Calculated properties

[HISS] Mn₅Fe, (010) film, ca. 11 Å thick (remark: doubtful: the run may have ended in a false, metastable or unconverged electronic or spin state): magnetic moment per atom = 2.8 Bohr magnetons per atom